First-principles data

compound, space group, system, theory, remark, result
MgCdHg2S4, I-42m, "Tl substituting for Cd, 1 in 8", HSE06, -, theoretical maximum bandgap in the neighbourhood of the Fermi energy 1.117 eV; maximum local spin moment 0.144 Bohr magnetons
CoFe6Pt, "Pmmm, #47", -, PBEsol, -, density of states within about 0.4 eV of the Fermi energy 0.788 states/eV per atom; spin polarization P close to the Fermi level -35.75 %; maximum local spin moment 2.778 Bohr magnetons
In4Ir3Rh, "I4/mmm, #139", -, MACE-MPA-0 (machine-learned potential), -, mean atomic volume 17.1 A^3/atom
InMg3Pd3, "R-3m, #166", "point defect Au_Pd, 1 in 12", optB86b-vdW, doubtful: it includes the strain energy of another functional's geometry, substitution energy 0.48 eV
6H-SZn, -, "point defect Sb_S (site 1 of 3), 1 in 24", r²SCAN, -, lattice parameter a 3.821 Å; cell parameter along the c axis 18.88 Å; average distance from the impurity site to the 4 nearest atoms 2.542 Å; per-atom volume change ΔV/V0 1.644 %
HfN4TiV2(11-20) surface, "R3m, #160", 6.0 Å film, PBEsol, -, workfunction 3.49 eV
MoO8Sr2W, "I-4m2, #119", -, r²SCAN, -, formation enthalpy -2.81 eV per atom
Ag2Br2Cl3Cs3, "I4/mmm, #139", -, PET-OMat-S (machine-learned potential), -, formation enthalpy -1.45 eV per atom
Ti3Ga, Pmmn, "(100) surface, 6.9 Å film", HSE06, -, theoretical Eg 0.00 eV
Al2LaPt3(110) surface, "Cmcm, #63", 6.3 Å film, HSE06, -, theoretical Eg 0.00 eV
BCMo2Ta, "Pmc2_1, #26", -, rev-vdW-DF2, -, density of states within about 0.4 eV of the Fermi energy 0.513 states/eV per atom
Cu5NiPt2, "Pbam, #55", "neutral point defect Cu_Ni, 32-atom cell, from the pure elements", r²SCAN, -, formation energy -0.29 eV
Heusler-type Mn3Si, -, "point defect Co_Mn (next to 4 Mn and 4 Si), 1 in 24", PBEsol, doubtful, density of states within about 0.4 eV of the Fermi energy 0.901 states/eV per atom; spin polarization P close to the Fermi level 65.33 %; M_tot per cell 10.48 Bohr magnetons; maximum local spin moment 2.245 Bohr magnetons
Cd2Mg2SeTe3, "R3m, #160", "point defect In_Cd (next to 4 Te), 1 in 8", HSE06, doubtful: it includes the strain energy of another functional's geometry, substitution energy 1.17 eV
C3GeSi4, "Pm, #6", -, PET-OMat-S (machine-learned potential), -, mean atomic volume 12.6 A^3/atom
InN7Sc4Y2, "R-3m, #166", "neutral point defect V_Y, 42-atom cell", r²SCAN, -, average outward relaxation of the first-neighbor shell around the defect 0.165 Å; displacement d_max of the most displaced host atom 0.189 Å